Computed values

According to transition-state theory on optB88-vdW//r²SCAN+rVV10 (no better than guessing on published processes), the initial uptake of tricarbonyl(trimethylenemethane)ruthenium after the inhibitor (dimethylamino)trimethylsilane (100 Pa; a layer with a one-molecule gap in each cell wherever it stays) on clean tungsten (110) versus OH-terminated amorphous SiO$_{2}$ (4.1 OH/nm²) (precursor pressure at the surface 10 Pa) (remark: r2SCAN+rVV10 missed its lab check on sticking probabilities; first steps on ideal surfaces, not a film's selectivity; one patch of a glass that a learned potential made; the reference surface relaxed to a lower form; the slab has a lower form; this approach missed its lab check on selectivity; uptake on SiO2 is rough; uptake on W(110) may be too high) has a log10 of the W(110)/SiO$_{2}$ uptake rate ratio at 150 °C of 15.8.